According to DFT (r2SCAN), orthorhombic vanadium arsenide (space group Cmcm) has a magnetization M of 0.00 μ_B/atom. At the DFT (r2SCAN) level, BaAcAgO3 (space group Imm2) shows a magnetization M of 0.00 μ_B/atom. According to DFT (r2SCAN), hexagonal sodium arsenide (space group P6₃/mmc) has a magnetization M of 0.00 μ_B/atom. At the DFT (r2SCAN) level, monoclinic MnPtAs₄ (space group P2/m) shows a magnetization M of 0.00 μ_B/atom. At the DFT (r2SCAN) level, hexagonal SrCu₂ (space group P6/mmm) shows a magnetization M of 0.00 μ_B/atom. According to r2SCAN+rVV10, trigonal CsSrBiCl₆ (space group P312) has a magnetization M of 0.00 μ_B/atom. At the r2SCAN+rVV10 level, monoclinic potassium tungstate (space group C2/m) shows a magnetization M of 0.00 μ_B/atom. According to DFT-PBEsol, tetragonal ThAsSe (space group P4/nmm) has a magnetization M of 0.00 μ_B/atom. At the DFT (r2SCAN) level, monoclinic Pr₂Ta₂O₇Cl₂ (space group C2/m) (remark: 4f moments left out) shows a magnetization M of 0.00 μ_B/atom. According to DFT (r2SCAN), cubic Lu₃In (space group Pm3̄m) has a magnetization M of 0.00 μ_B/atom. At the DFT (r2SCAN) level, Os2Au3Al3 (space group P4/mmm) shows a magnetization M of 0.00 μ_B/atom. According to r2SCAN+D4, monoclinic Si₄OCl₄ (space group P2/m) has a magnetization M of 0.00 μ_B/atom.